Simulation summary

compound & system & method & remark & shift of the electron barrier (positive if the effective work function rises) [eV] \\
\hline
La on Ti's site in a stack of amorphous HfO2 and amorphous SiO2 between TiN(001) electrodes with 1.7 more O per nm² & 0.6 Å from the electrode's outer plane at interface 1 (with the amorphous HfO2), at a site bonded to 5 N + 1 O, 8.6×10¹³ per cm² & LAK & one site in one model; only its sign was checked against measurements & -0.09 \\